With r2SCAN+rVV10, we obtain for a (010)-oriented surface of Pd3Sr2Ba (space group Cmcm) a surface energy σ of 0.41 J m⁻².
Calculations on OsLi2O5 (space group R32) with hybrid DFT (HSE06) yield a theoretical bandgap of 3.24 eV.
Calculations on ilmenite-type zinc metastannate (space group R-3) with r2SCAN+rVV10 yield a ρ of 6.83 g/cm3, an energy above the lowest-energy combination of other phases of 47 meV atom⁻¹ and a cohesive energy (E_coh) of 4.53 eV/atom.
With VASP (PBEsol with hybrid band edges), we obtain for Al-doped 4H-SiC (10^18.35 cm⁻³) grown at 1700 °C with an anion share of 1 a log₁₀(p/cm⁻³) of 16.13, an EA − EV of 0.354 eV, a base-10 logarithm of the compensating charge per cubic centimeter of 13.91 and a μ − μ_sat of -0.906 eV.